Calculated properties

1. V5Al [Cmmm], at 20 GPa: HISS volume 12.2 Å³ per atom
2. SrPb3S4 [R-3m], -1% uniaxial strain along [1-100]: mBEEF volume 27.1 Å³ per atom
3. monoclinic Ba2 Bi1 Nb1 O6 [C2/m], uniaxial [001] strain of +0.8%: DFT-r2SCAN volume 15.8 Å³ per atom
4. tetragonal Cs2 F5 Zn1 [P4/mmm], -1% isotropic strain within the (001) plane: DFT-PBEsol volume 20.7 Å³ per atom